| Compound | Case | Method | Remark | Result |
|---|---|---|---|---|
| polar orthorhombic (Pca21) ZrO₂ with Nd on 6.25% of the cation sites and compensating vacancies on 1.56% of the O sites | (111) film at 0% biaxial strain, one quasi-random Zr30Nd2O63 cell | r2SCAN+rVV10 | - | effective coordination number (ECN) of Nd 6.5; mean bond distance of Nd to its bonded neighbours 2.351 Å; effective coordination number (ECN) of Zr 6.6; mean bond distance of Zr to its bonded neighbours 2.144 Å; effective coordination number (ECN) of O 3.3; mean bond distance of O to its bonded neighbours 2.149 Å |
| t-HfO₂:Nd (P42/nmc) with 18.8% Nd on the cation sublattice and 4.69% charge-compensating V_O on the O sublattice | stress-free, one quasi-random Hf26Nd6O61 cell | r2SCAN+rVV10 | the tetragonal cell is distorted, and is tetragonal only on average; nearer to cubic than to tetragonal | effective coordination number (ECN) of Nd 7.4; mean bond distance of Nd to its bonded neighbours 2.405 Å; effective coordination number (ECN) of Hf 6.5; mean bond distance of Hf to its bonded neighbours 2.132 Å; effective coordination number (ECN) of O 3.3; mean bond distance of O to its bonded neighbours 2.158 Å |
| polar orthorhombic (Pca21) HfO₂ with Nd on 6.25% of the cation sites and compensating vacancies on 1.56% of the O sites | (001) film at +2% biaxial strain, one quasi-random Hf30Nd2O63 cell | r2SCAN+rVV10 | - | effective coordination number (ECN) of Nd 6.5; mean bond distance of Nd to its bonded neighbours 2.360 Å; effective coordination number (ECN) of Hf 6.5; mean bond distance of Hf to its bonded neighbours 2.139 Å; effective coordination number (ECN) of O 3.3; mean bond distance of O to its bonded neighbours 2.145 Å |
| t-Hf₀.₅Zr₀.₅O₂:Nd (P42/nmc) with 18.8% Nd on the cation sublattice and 4.69% charge-compensating V_O on the O sublattice | stress-free, one quasi-random Hf13Zr13Nd6O61 cell | r2SCAN+rVV10 | the tetragonal cell is distorted, and is tetragonal only on average; nearer to cubic than to tetragonal | effective coordination number (ECN) of Nd 7.4; mean bond distance of Nd to its bonded neighbours 2.406 Å; effective coordination number (ECN) of Hf 6.6; mean bond distance of Hf to its bonded neighbours 2.129 Å; effective coordination number (ECN) of Zr 6.6; mean bond distance of Zr to its bonded neighbours 2.153 Å |
| rutile TiO₂ supercell (8 formula units) containing 1 oxygen vacancy and 2 Nd substituting for Ti | lowest arrangement found, stress-free, space group P1 | r2SCAN+rVV10 | not checked against measurements; the rutile cell is partly reconstructed | ECN of Nd 6; maximum displacement of neodymium atoms from their ideal sites 0.77 Å; maximum displacement of oxygen atoms from their ideal sites 0.75 Å |